* palladium chromium telluride (PdCr2Te4) (I4_1/amd), nickel incorporated on the chromium sublattice (NiCr), 1/8 substitution: DFT-PBEsol substitution energy -0.26 eV
* scandium boride (ScB4) (P4/mbm): DFT-PBEsol volume 9.3 Å³/atom